With optB86b-vdW, we obtain for Al$_{3}$ZnRu$_{2}$ [P4/mmm] a theoretical band-gap energy of 0.00 eV.
Calculations on InYNa$_{2}$Se$_{4}$ [P2/m] with PBEsol yield a theoretical band-gap energy of 0.69 eV.
Calculations on RbIn4I5 [I4/m] with LDA yield an electron effective mass of 0.34 m_0.
Calculations on a neutral In-site vacancy (V$_{In}$) (site 4 of 5) in GaIn$_{5}$As$_{3}$Sb$_{3}$ [P3m1] (36-atom cell) with HSE06 yield a theoretical electronic gap between occupied and empty levels of 0.000 eV and a maximum local spin moment of 0.120 μB.
With HSE06, we obtain for substitutional Sr on the K site (Sr$_{K}$) (site 1 of 2) in LaK$_{3}$Br$_{6}$ [R$\bar{3}$] (1 in 12) a theoretical max. energy gap near E$_{F}$ of 5.402 eV and a maximum local spin moment of 0.106 μB.
Calculations on Bi4SeS2Te3 [Pm] with rev-vdW-DF2 yield a mixing enthalpy with respect to R3m Bi$_{4}$Se$_{3}$Te$_{3}$ and R3m Bi$_{4}$S$_{3}$Te$_{3}$ of 0.713 meV/atom.
With PBEsol, we obtain for a neutral H interstitial (H$_{i}$) in MnSrTeO$_{6}$ [P312] (27-atom cell) a theoretical max. energy gap near E$_{F}$ of 0.786 eV and a theoretical electronic gap between occupied and empty levels of 0.418 eV.
Calculations on the (110) Al$_{3}$Rh$_{2}$Fe surface [P4/mmm] (4.1 Å film) with HSE06 yield a theoretical band-gap energy of 0.00 eV.
Calculations on the (001) surface of NaGaAs [C2/m] (14.2 Å film) with TASK yield an electron affinity χ of 1.17 eV.
Calculations on substitutional Y on the Sr site (Y$_{Sr}$) in AuSrP [P2$_{1}$3] (1 in 8) with r2SCAN yield a unit-cell parameter a of 6.595 angstrom, an average distance from the dopant site to its 11 nearest neighbors of 3.270 angstrom and a relative change in volume per atom of -1.103 %.
With HLE17, we obtain for the (100) ZnMgSe$_{2}$ surface [Pmn2$_{1}$] (8.2 Å film) an ionization potential (IP) of 7.47 eV.
With HISS, we obtain for Ac$_{2}$S$_{2}$Te [P$\bar{3}$m1] a theoretical lowest direct band-gap energy E$_{dir}$ of 3.658 eV and a hole effective mass (harmonic mean over directions) of 0.529 m_0.
Calculations on substitutional P on the O site (P$_{O}$) (site 2 of 2) in Bi$_{2}$MgO$_{6}$ [P4$_{2}$/mnm] (1 in 24) with PBEsol (remark: doubtful) yield a net μ$_{spin}$ per cell of 0.165 μB and a maximum local spin moment of 0.027 μB.
With PBEsol, we obtain for the (110) CuPdHf surface [P4/mmm] (4.7 Å film) a surface energy σ of 1.73 J/m^2.
Calculations on a (10-10) slab of CsMgBr3 [P63/mmc, no. 194] (thickness t = 6.5 Å) with PBEsol yield an ionization potential (IP) of 5.83 eV.
Calculations on Ti$_{5}$Se$_{3}$S [Cm] with r2SCAN yield a calculated density of 5.277 g/cm^3, a nearest-neighbor distance averaged over all atoms of 2.536 angstrom, a unit-cell parameter a of 13.59 angstrom, a lattice parameter b of 3.461 angstrom, a c of 9.524 angstrom and an angle β between the conventional lattice vectors a and c of 134.4 °.